## 3C-SiC (space group F-43m), Ta on C's site, charge +1, Ta relaxed off the site, no free-carrier scattering
r²SCAN + T-matrix and Boltzmann transport results
remark: this method missed its lab check on dopants that give free carriers; the defect's scattering is probably a little low; may not be converged in the phonon mesh
lattice heat conductivity for 1 × 10¹⁷ defects per cubic centimetre at 300 K: 498 W m-1 K-1
lattice thermal conductivity at 300 K for a defect concentration of 1 × 10¹⁸ cm⁻³: 459 W m-1 K-1
phononic thermal conductivity at 300 K with 1 × 10¹⁹ defects per cubic centimetre: 326 W m-1 K-1
lattice thermal conductivity (LTC) with 1 × 10^20 defects/cm^3 at T = 300 K: 130 W m-1 K-1